Calculated properties

| Formula | Space group | Theory | Density of states at the Fermi level [per eV per atom] |
|---|---|---|---|
| Cr8Fe | I4/mmm | r2SCAN | 0.13 |
| TiCaSb | P4/nmm | r2SCAN | 0.15 |
| Ta6Fe5Rh | Immm | r2SCAN | 0.65 |
| Mg8PdCu2 | Immm | r2SCAN | 0.34 |